Simulation summary

[r2SCAN+rVV10] C18H12Cl3OP (No. 2): electron mass (at 12° from b) = 3.5 m_e, electron mass (at 12° from the normal to the bc plane) = 12 m_e, electron mass (at 3° from c) = 18 m_e
[r2SCAN+rVV10] Br4Tl2Zn (No. 11): electron mass (along b) = 0.45 m_e, electron mass (at 16° from c) = 0.47 m_e, electron mass (at 16° from the normal to the bc plane) = 0.85 m_e
[r2SCAN+U+rVV10] FIMn (No. 14): electron mass (along b) = 4.6 m_e, electron mass (along c) = 6.1 m_e
[r2SCAN+rVV10] Cs3Ac2NpSe6 (C2/m): electron mass (at 5° from a) = 0.50 m_e, electron mass (along b) = 0.52 m_e, electron mass (at 5° from the normal to the ab plane) = 0.61 m_e